Simulation summary

compound & symmetry & system & theory & volume [Å³ per atom] \\
\hline
tetragonal ZnAuY$_{2}$ & P4/mmm & - & DFT (PBEsol) & 22.0 \\
GaIn4P2As3 & Imm2 & - & SOGGA & 25.6 \\
tetragonal CdK$_{2}$SiSe$_{4}$ & I-42m & - & hybrid DFT (HSE06) & 27.9 \\
rhombohedral SnPbAgNaCl$_{6}$ & R3 & - & hybrid DFT (HSE06) & 29.1 \\
HfTi2O6 & P-31m & - & MACE-MPA-0+D3(BJ) (machine-learned potential) & 11.0 \\
tetragonal In$_{2}$KClBr$_{2}$ & I4/mmm & - & hybrid DFT (HSE06) & 36.1 \\
cubic AlPtNb$_{6}$ & Pm-3 & - & AM05 & 17.1 \\
PdIr7Si4 & I-42m & - & HSE12 & 14.5 \\
cubic IrRh$_{3}$ & Pm-3m & -3% uniaxial strain along [001] & DFT (PBEsol) & 13.5 \\
orthorhombic Sn$_{2}$AgMgSr & F222 & - & DFT (LDA) & 25.0 \\
tetragonal YLaSb & P4/nmm & - & GAM & 32.3 \\
orthorhombic MoTiTe$_{4}$ & Pmmn & - & r²SCAN+rVV10 & 26.4 \\